First-principles data

DFT-PBEsol run on monoclinic elemental silicon (space group C2/m), (001) slab, hydrogen-terminated film, 20.4 Å thick finished: slab thickness between the outermost non-H nuclei = 20.41 angstrom, minimum interatomic distance excluding H atoms = 2.316 angstrom
DFT-PBE run on lonsdaleite (C) (space group P63/mmc), (10-10) surface, 13.1 Å film, hydrogen-capped finished: slab thickness between the outermost non-H nuclei = 11.55 angstrom, minimum interatomic distance excluding H atoms = 1.533 angstrom
DFT-PBE run on trigonal Si₃Ge₂Sn (space group P3m1), (112̄0) slab, hydrogen-terminated film, 6.1 Å thick finished: slab thickness between the outermost non-H nuclei = 4.377 angstrom, minimum interatomic distance excluding H atoms = 2.371 angstrom
DFT-PBEsol run on trigonal Si₃GeSn₂ (space group P3m1), (112̄0) slab, hydrogen-terminated film, 6.2 Å thick finished: slab thickness between the outermost non-H nuclei = 4.255 angstrom, minimum interatomic distance excluding H atoms = 2.341 angstrom
DFT-PBEsol run on trigonal ordered Ge₀.₂₅Si₀.₇₅ (space group P3m1), (112̄0) slab, hydrogen-terminated film, 3.9 Å thick finished: slab thickness between the outermost non-H nuclei = 1.941 angstrom, minimum interatomic distance excluding H atoms = 2.340 angstrom
DFT (LDA) run on cubic germanium (space group Ia3̄), (110) slab, hydrogen-terminated film, 4.9 Å thick finished: slab thickness between the outermost non-H nuclei = 4.640 angstrom, minimum interatomic distance excluding H atoms = 2.391 angstrom
DFT-PBEsol run on trigonal ordered Si₀.₅Ge₀.₅ (space group P3m1), (112̄0) slab, hydrogen-terminated film, 3.9 Å thick finished: slab thickness between the outermost non-H nuclei = 1.990 angstrom, minimum interatomic distance excluding H atoms = 2.343 angstrom
DFT-r2SCAN run on orthorhombic ordered Sn₀.₂₅Si₀.₇₅ (space group Cmcm), (001) slab, hydrogen-terminated film, 4.0 Å thick finished: slab thickness between the outermost non-H nuclei = 2.053 angstrom, minimum interatomic distance excluding H atoms = 2.338 angstrom
DFT-PBEsol run on 4H-carborundum, (101̄0) slab, hydrogen-terminated film, 10.7 Å thick finished: slab thickness between the outermost non-H nuclei = 9.740 angstrom, minimum interatomic distance excluding H atoms = 1.874 angstrom
DFT-PBEsol run on trigonal GeSi₅ (space group P3m1), (112̄0) slab, hydrogen-terminated film, 7.8 Å thick finished: slab thickness between the outermost non-H nuclei = 5.865 angstrom, minimum interatomic distance excluding H atoms = 2.342 angstrom
DFT-PBE run on monoclinic GeSi₂ (space group C2/m), (001) slab, hydrogen-terminated film, 10.1 Å thick finished: slab thickness between the outermost non-H nuclei = 9.794 angstrom, minimum interatomic distance excluding H atoms = 2.359 angstrom
DFT-PBEsol run on Sn2GeSi (space group R3m), (11-20) surface, 4.2 Å film, hydrogen-capped finished: slab thickness between the outermost non-H nuclei = 2.295 angstrom, minimum interatomic distance excluding H atoms = 2.398 angstrom
DFT-PBEsol run on trigonal ordered Sn₀.₂₅Ge₀.₇₅ (space group P3m1), (112̄0) slab, hydrogen-terminated film, 4.2 Å thick finished: slab thickness between the outermost non-H nuclei = 2.145 angstrom, minimum interatomic distance excluding H atoms = 2.425 angstrom
DFT-PBE run on orthorhombic SnGeSi₄ (space group Imm2), (100) slab, hydrogen-terminated film, 4.0 Å thick finished: slab thickness between the outermost non-H nuclei = 2.204 angstrom, minimum interatomic distance excluding H atoms = 2.352 angstrom
DFT-PBE run on orthorhombic Ge₅Si (space group Imm2), (100) slab, hydrogen-terminated film, 4.0 Å thick finished: slab thickness between the outermost non-H nuclei = 1.961 angstrom, minimum interatomic distance excluding H atoms = 2.403 angstrom
DFT-PBEsol run on hexagonal diamond elemental tin (space group P6₃/mmc), (0001) slab, hydrogen-terminated film, 11.4 Å thick finished: slab thickness between the outermost non-H nuclei = 8.383 angstrom, minimum interatomic distance excluding H atoms = 2.803 angstrom
DFT-PBEsol run on SnGe2 (space group C2/m), (001) surface, 10.8 Å film, hydrogen-capped finished: slab thickness between the outermost non-H nuclei = 10.34 angstrom, minimum interatomic distance excluding H atoms = 2.452 angstrom
DFT-PBE run on hexagonal ordered Ge₀.₇₅Si₀.₂₅ (space group P6₃mc), (101̄0) slab, hydrogen-terminated film, 7.0 Å thick finished: slab thickness between the outermost non-H nuclei = 5.732 angstrom, minimum interatomic distance excluding H atoms = 2.417 angstrom
DFT-PBEsol run on tetragonal Si₅C (space group I4̄m2), (100) slab, hydrogen-terminated film, 5.4 Å thick finished: slab thickness between the outermost non-H nuclei = 3.857 angstrom, minimum interatomic distance excluding H atoms = 1.901 angstrom
DFT-r2SCAN run on monoclinic Ge₂Si (space group C2/c), (001) slab, hydrogen-terminated film, 9.7 Å thick finished: slab thickness between the outermost non-H nuclei = 7.196 angstrom, minimum interatomic distance excluding H atoms = 2.346 angstrom
DFT-PBEsol run on orthorhombic ordered Si₀.₅Sn₀.₅ (space group Pmma), (001) slab, hydrogen-terminated film, 6.0 Å thick finished: slab thickness between the outermost non-H nuclei = 4.208 angstrom, minimum interatomic distance excluding H atoms = 2.435 angstrom
DFT-PBEsol run on trigonal ordered Sn₀.₅Ge₀.₅ (space group P3̄m1), (101̄0) slab, hydrogen-terminated film, 7.4 Å thick finished: slab thickness between the outermost non-H nuclei = 5.195 angstrom, minimum interatomic distance excluding H atoms = 2.447 angstrom
DFT-PBE run on monoclinic Sn₂SiGe₃ (space group Cm), (010) slab, hydrogen-terminated film, 4.3 Å thick finished: slab thickness between the outermost non-H nuclei = 2.522 angstrom, minimum interatomic distance excluding H atoms = 2.413 angstrom
DFT-PBEsol run on rhombohedral ordered Si₀.₅Ge₀.₂₅Sn₀.₂₅ (space group R3m), (112̄0) slab, hydrogen-terminated film, 6.1 Å thick finished: slab thickness between the outermost non-H nuclei = 4.213 angstrom, minimum interatomic distance excluding H atoms = 2.395 angstrom